First-principles data

compound	theory	G_VRH [GPa]	Young's modulus E in the Hill approximation [GPa]	elastic constant C11 [GPa]	elastic constant C12 [GPa]	elastic constant C13 [GPa]	elastic constant C33 [GPa]
D022 NbAl3	PET-OMAD-S (machine-learned potential)	85.36	205.1	211.2	104.9	35.81	256.2